Computed values

Compound; System; Method; Remark; Isotropic ⁴⁷Ti hyperfine coupling a [MHz]; Axial ⁴⁷Ti hyperfine coupling b (A∥ = a + 2b) [MHz]; Quadrupole coupling eQVzz/h of ⁴⁷Ti [MHz]; Field-gradient asymmetry η; Net spin on the atom (in its Voronoi cell) [electrons]; Net s spin on the atom (in its PAW sphere) [electrons]
anatase TiO2; F incorporated on the O sublattice adjacent to N incorporated on the O sublattice (F_O–N_O), charge +1, spin 1/2, about Cs symmetry, nucleus: Ti with 4 O at 1.81 to 1.98 Å, 1 N at 2.05 Å and 1 F at 2.12 Å, 2.05 Å from the atom with the most spin; HSE06; this charge is never the stable one; 4.99; 0.46; 30.4; 0.04; 0.007; -0.001